Calculated properties

tetragonal Mn$_2$Fe$_2$Al$_2$Si$_5$ (P-4c2)
functional: r2SCAN
magnetic moment per atom: 0.00 μB per atom

tetragonal NaZn$_9$Ga$_2$ (I4$_1$/amd)
functional: r2SCAN
magnetic moment per atom: 0.00 μB per atom

tetragonal trifluorosulfonium tetrafluoroborate (I-42m)
functional: r2SCANh
magnetic moment per atom: 0.00 μB per atom

orthorhombic CsLa$_2$Ag$_3$Te$_5$ (Cmcm)
functional: r2SCAN+rVV10
magnetic moment per atom: 0.00 μB per atom